Crystal & Space group & Case & Functional & Remark & Result & measured \\
\hline
barium manganite & No. 160 & +3% (0001) biaxial strain & r2SCAN & doubtful & hole effective mass (harmonic mean over directions) 2.519 m_e & - \\
ordered AlP₀.₅As₀.₅ & No. 8 & - & PBEsol & - & hole effective mass (harmonic mean over directions) 0.287 m_e; arithmetic mean of the Voigt and Reuss shear moduli 42.52 GPa; Young's modulus (Voigt–Reuss–Hill average) 108.2 GPa; Poisson's ratio νH in the Hill approximation 0.273; Vickers hardness (empirical model) 6.421 GPa & - \\
ordered Ga₁.₅Al₀.₅O₃ & No. 8 & -3.6% strain applied along the [010] axis & PBE+D3 & doubtful & hole effective mass (harmonic mean over directions) 3.717 m_e & - \\
Sn2SiGeO8 & Pmmm & +1% uniaxial strain along [100] & PBEsol & - & hole effective mass (harmonic mean over directions) 1.653 m_e; energy difference ΔE with respect to the unstrained lattice 1.039 meV atom⁻¹; σ_uniaxial (tensile > 0) 3.288 GPa & - \\
HfSiC₂ & No. 160 & - & AM05 & doubtful & hole effective mass (harmonic mean over directions) 1.213 m_e & - \\
zincblende silicon carbide & - & under biaxial strain of +1.5% in the (001) plane, other dimensions fixed & PBE & - & hole effective mass (harmonic mean over directions) 0.544 m_e & unstrained SiC (3C, F-43m): hole mass = 0.45 m_e \\
Cs2SnSe3 & C2/m & - & LDA & - & hole effective mass (harmonic mean over directions) 1.222 m_e & - \\
GaAlPSb & No. 6 & - & LDA & - & hole effective mass (harmonic mean over directions) 0.288 m_e & - \\
MgHfSi2O7 & C2 & -1.2% biaxial strain in the (010) plane & r²SCAN+D3(BJ)-ATM & - & hole effective mass (harmonic mean over directions) 2.532 m_e; energy difference ΔE with respect to the unstrained lattice 2.599 meV atom⁻¹; mean in-plane stress σ∥ (positive = tensile) -3.107 GPa & - \\
RbCl & Pm-3m & -0.5% biaxial strain in the (110) plane & GLLB-SC & doubtful & hole effective mass (harmonic mean over directions) 1.715 m_e & - \\
AgLi₄F₅ & No. 12 & - & PBEsol & doubtful & hole effective mass (harmonic mean over directions) 5.657 m_e & - \\
TaAg₂SbO₆ & No. 148 & - & r2SCAN & - & hole effective mass (harmonic mean over directions) 1.964 m_e & - \\